| Formula | Case | Theory | Remark | Cation–anion polar displacement along the film normal in cation plane 1 [Å] | Cation–anion polar displacement along the film normal in cation plane 2 [Å] | Cation–anion polar displacement along the film normal in cation plane 3 [Å] | Cation–anion polar displacement along the film normal in cation plane 4 [Å] | Cation–anion polar displacement along the film normal in cation plane 5 [Å] | Cation–anion polar displacement along the film normal in cation plane 6 [Å] |
|---|---|---|---|---|---|---|---|---|---|
| shorted BaTiO3 FeCAP (P4mm phase, (001) orientation) with SrO-terminated SrRuO3(001) on both sides | 9 cation planes thick, ending in TiO2, cubic perovskite SrRuO3 strained to fit the film, abrupt single-domain model, polarity named as it started, planes counted from the interface that the polarization points away from | r2SCAN+rVV10 | not checked against measurements; the film lost most of its polarization as it relaxed | 0.03 | 0.00 | 0.01 | 0.01 | 0.01 | 0.01 |
| shorted FeCAP made of (001)-oriented Pca21 Hf0.5Zr0.5O2 and (111)-oriented, titanium-terminated TiN electrodes | 8 cation planes thick, ordered alloy, rock-salt TiN strained to fit the film, abrupt single-domain model, polarization counted from cubic fluorite, with 1/2 O added for each outermost cation at its top interface, polarized away from the top interface, planes counted from the interface that the polarization points away from | r2SCAN+rVV10 | not checked against measurements; the film became distorted at an interface | 0.23 | 0.26 | 0.27 | 0.27 | 0.27 | 0.27 |
| short-circuited Ru(0001)/Hf0.5Zr0.5O2(111)/Ru(0001) capacitor with a polar Pca2_1 film | 6 cation planes thick, ordered alloy, hcp Ru strained to fit the film, abrupt single-domain model, polarization counted from cubic fluorite, with W in place of all the outermost cations and 1 O added for each outermost cation at its top interface, polarized away from the top interface, planes counted from the interface that the polarization points away from | r2SCAN+rVV10 | not checked against measurements; the film became distorted at an interface | -0.16 | 0.19 | 0.18 | 0.18 | 0.18 | 0.23 |
| a shorted capacitor of wurtzite AlN (0001) between Nb-ended NbN(111) electrodes | 8 cation planes thick, rock-salt NbN strained to fit the film, abrupt single-domain model, planes counted from the interface that the polarization points away from | r2SCAN+rVV10 | not checked against measurements; an electrode reconstructed | 0.54 | 0.58 | 0.58 | 0.58 | 0.58 | 0.58 |
| polar tetragonal (P4mm) KNbO3(001) slab between the (001) faces of two short-circuited aluminum electrodes | 17 cation planes thick, ending in NbO2, fcc Al strained to fit the film, abrupt single-domain model, planes counted from the interface that the polarization points away from | r2SCAN+rVV10 | not checked against measurements | 0.28 | 0.20 | 0.21 | 0.13 | 0.18 | 0.11 |
| wurtzite Al0.75Sc0.25N(0001) film sandwiched between two Ni(111) electrodes under short-circuit boundary conditions | thickness 8 cation layers, zigzag-chain ordering of the minority cation, fcc-Ni strained to the film's in-plane lattice, single domain, abrupt interfaces, P pointing from the first layer to the last | r2SCAN+rVV10 | not checked against measurements | 0.55 | 0.55 | 0.55 | 0.56 | 0.55 | 0.56 |
| wurtzite Al0.67Sc0.33N(0001) film sandwiched between two Nb(110) electrodes under short-circuit boundary conditions | 8 cation planes thick, ordered alloy with zigzag chains of the rarer cation, bcc Nb strained to fit the film, abrupt single-domain model, planes counted from the interface that the polarization points away from | r2SCAN+rVV10 | not checked against measurements; the electrode is strained by up to 5.1% | 0.55 | 0.51 | 0.51 | 0.51 | 0.51 | 0.51 |
| polar tetragonal (P4mm) BaTiO3(001) slab between the (001) faces of two short-circuited iridium electrodes | 17 cation planes thick, ending in TiO2, fcc Ir strained to fit the film, abrupt single-domain model, planes counted from the interface that the polarization points away from | r2SCAN+rVV10 | not checked against measurements | 0.01 | 0.10 | 0.09 | 0.08 | 0.09 | 0.07 |
| short-circuited capacitor of tetragonal P4mm BaTiO3(001) with Co-terminated CoAl(001) electrodes | 16 cation planes thick, ending in TiO2 below and BaO above, CsCl-type CoAl strained to fit the film, abrupt single-domain model, polarized toward the top interface, planes counted from the interface that the polarization points away from | r2SCAN+rVV10 | not checked against measurements | 0.08 | 0.07 | 0.10 | 0.08 | 0.10 | 0.08 |
| wurtzite Al0.67Sc0.33N(0001) film sandwiched between two Pt(111) electrodes under short-circuit boundary conditions | 8 cation planes thick, ordered alloy with zigzag chains of the rarer cation, at +2% biaxial strain, fcc Pt strained to fit the film, abrupt single-domain model, planes counted from the interface that the polarization points away from | r2SCAN+rVV10 | not checked against measurements | 0.37 | 0.43 | 0.43 | 0.43 | 0.43 | 0.43 |
| a shorted capacitor of wurtzite Al0.67Sc0.33N (0001) between Ti(0001) electrodes | 8 cation planes thick, ordered alloy with zigzag chains of the rarer cation, hcp Ti strained to fit the film, single domain, planes counted from the interface that the polarization points away from | r2SCAN+rVV10 | not checked against measurements; an electrode reconstructed; an interface reacted | 2.44 | 0.50 | 0.52 | 0.51 | 0.50 | 0.50 |
| polar tetragonal (P4mm) PbZr0.5Ti0.5O3(001) slab between the (001) faces of two short-circuited silver electrodes | 17 cation planes thick, ending in (Zr,Ti)O2, ordered alloy, fcc Ag strained to fit the film, abrupt single-domain model, planes counted from the interface that the polarization points away from | r2SCAN+rVV10 | not checked against measurements | 0.34 | 0.34 | 0.31 | 0.40 | 0.31 | 0.40 |
| wurtzite GaN(0001) capacitor with Zr(0001) electrodes under short-circuit boundary conditions | 8 cation planes thick, hcp Zr strained to fit the film, single domain, planes counted from the interface that the polarization points away from | r2SCAN+rVV10 | not checked against measurements; an electrode reconstructed; an interface reacted | 3.47 | 0.65 | 0.66 | 0.65 | 0.66 | 0.65 |
| t-KNbO3(001) (space group P4mm) between VN(001) electrodes in short circuit | 17 cation planes thick, ending in KO, rock-salt VN strained to fit the film, abrupt single-domain model, polarity named as it started, planes counted from the interface that the polarization points away from | r2SCAN+rVV10 | not checked against measurements; the film lost most of its polarization as it relaxed | 0.50 | 0.24 | 0.15 | 0.19 | 0.10 | 0.14 |
| shorted PbTiO3 FeCAP (P4mm phase, (001) orientation) with SrO-terminated SrRuO3(001) on both sides | 17 cation-containing layers counted from one interface to the other in the polarization direction, TiO2 facing the electrodes, film at -2% equibiaxial strain, cubic SrRuO3 perovskite strained into registry with it, atomically abrupt, monodomain | r2SCAN+rVV10 | not checked against measurements | 0.32 | 0.34 | 0.30 | 0.34 | 0.30 | 0.34 |
| short-circuited TiC(111)/GaN(0001)/TiC(111) capacitor with a wurtzite film and C-terminated electrodes | 8 cation planes thick, rock-salt TiC strained to fit the film, single domain, planes counted from the interface that the polarization points away from | r2SCAN+rVV10 | not checked against measurements; an interface reacted | 2.22 | 0.66 | 0.66 | 0.66 | 0.66 | 0.66 |
| polar tetragonal (P4mm) PbTiO3(001) slab between the (001) faces of two short-circuited platinum electrodes | 21 cation planes thick, ending in TiO2, fcc Pt strained to fit the film, abrupt single-domain model, planes counted from the interface that the polarization points away from | r2SCAN+rVV10 | not checked against measurements | 0.28 | 0.42 | 0.33 | 0.44 | 0.33 | 0.44 |
| shorted FeCAP made of (111)-oriented Pca21 Hf0.5Zr0.5O2 and (0001)-oriented, nitrogen-terminated WN electrodes | 6 cation planes thick, ordered alloy, NiAs-type WN strained to fit the film, abrupt single-domain model, polarization counted from cubic fluorite, planes counted from the interface that the polarization points away from | r2SCAN+rVV10 | not checked against measurements; an electrode reconstructed | 0.16 | 0.19 | 0.19 | 0.19 | 0.19 | 0.28 |
| polar tetragonal (P4mm) PbTiO3(001) slab between the (001) faces of two short-circuited silver electrodes | 17 cation planes thick, ending in TiO2, fcc Ag strained to fit the film, abrupt single-domain model, planes counted from the interface that the polarization points away from | r2SCAN+rVV10 | not checked against measurements; the electrode is strained by up to 5.0% | 0.29 | 0.22 | 0.24 | 0.27 | 0.23 | 0.28 |
| short-circuited TaC(111)/GaN(0001)/TaC(111) capacitor with a wurtzite film and C-terminated electrodes | 8 cation planes thick, rock-salt TaC strained to fit the film, single domain, planes counted from the interface that the polarization points away from | r2SCAN+rVV10 | not checked against measurements; an interface reacted | 2.21 | 0.65 | 0.65 | 0.65 | 0.65 | 0.65 |
| polar tetragonal (P4mm) BaTiO3(001) slab between the (001) faces of two short-circuited iron electrodes | 17 cation planes thick, ending in BaO, bcc Fe strained to fit the film, abrupt single-domain model, planes counted from the interface that the polarization points away from | r2SCAN+rVV10 | not checked against measurements | 0.30 | 0.11 | 0.14 | 0.13 | 0.11 | 0.13 |
| short-circuited Pt(111)/Hf0.5Zr0.5O2(111)/Pt(111) capacitor with the film in the ferroelectric Pca2_1 phase | 6 cation planes thick, ordered alloy, fcc Pt strained to fit the film, abrupt single-domain model, polarization counted from cubic fluorite, polarized from bottom to top, with one O vacancy just above cation plane 1 from the bottom (by its place in the cubic fluorite), on a site that is fourfold in the bulk, one per 45 Å², neutral cell, planes counted from the interface that the polarization points away from | r2SCAN+rVV10 | not checked against measurements; an electrode reconstructed | -0.20 | 0.16 | 0.16 | 0.18 | 0.17 | 0.23 |
| short-circuited RhAl(001)/Al0.67Sc0.33N(0001)/RhAl(001) capacitor with a wurtzite film and Al-terminated electrodes | 8 cation planes thick, ordered alloy with zigzag chains of the rarer cation, CsCl-type RhAl strained to fit the film, abrupt single-domain model, planes counted from the interface that the polarization points away from | r2SCAN+rVV10 | not checked against measurements; the electrode is strained by up to 5.3% | 0.56 | 0.54 | 0.54 | 0.54 | 0.54 | 0.54 |
| short-circuited NiSi2(111)/Al0.67Sc0.33N(0001)/NiSi2(111) capacitor with a wurtzite film and Si-terminated electrodes | 8 cation planes thick, ordered alloy with zigzag chains of the rarer cation, fluorite-type NiSi2 strained to fit the film, abrupt single-domain model, polarized from bottom to top, with one N moved from the film's outermost layer into the electrode at the top interface, one per 83 Å², neutral cell, planes counted from the interface that the polarization points away from | r2SCAN+rVV10 | not checked against measurements | 0.46 | 0.51 | 0.49 | 0.49 | 0.50 | 0.49 |
| polar tetragonal (P4mm) KNbO3(001) slab between the (001) faces of two short-circuited gold electrodes | 17 cation planes thick, ending in KO, fcc Au strained to fit the film, abrupt single-domain model, planes counted from the interface that the polarization points away from | r2SCAN+rVV10 | not checked against measurements | 0.27 | 0.09 | 0.10 | 0.13 | 0.08 | 0.13 |
| shorted capacitor of wurtzite Al0.67Sc0.33N (0001) on Pt(111) and under Ti-ended TiN(111) | 8 cation planes thick, ordered alloy with zigzag chains of the rarer cation, fcc Pt and rock-salt TiN strained to fit the film, abrupt single-domain model, polarized toward the top interface, planes counted from the interface that the polarization points away from | r2SCAN+rVV10 | not checked against measurements; the top electrode is strained by up to 5.6% | 0.43 | 0.50 | 0.50 | 0.50 | 0.50 | 0.50 |
| short-circuited Co(0001)/Hf0.5Zr0.5O2(111)/Co(0001) capacitor with a polar Pca2_1 film | 6 cation planes thick, ordered alloy, hcp Co strained to fit the film, abrupt single-domain model, polarization counted from cubic fluorite, planes counted from the interface that the polarization points away from | r2SCAN+rVV10 | not checked against measurements | 0.15 | 0.16 | 0.17 | 0.17 | 0.17 | 0.19 |